nickel vanadium oxide (NiVO4) [Imma, orthorhombic], point defect Sn(V), 1 of 6 replaced by optB88-vdW (remark: doubtful: the moment doesn't fit the electron count, so bands are partly filled on this k-mesh) → theoretical gap between filled and empty levels 0.000 eV
Zn4S2SeTe [P3m1], neutral S vacancy (site 1 of 2), 32-atom cell by HSE → theoretical gap between filled and empty levels 0.706 eV